Task: estimate the DFT (r2SCAN) result for orthorhombic CdO3Ti (Pnma, No. 62).
Answer: ΔE relative to Pna21 0.17 meV atom⁻¹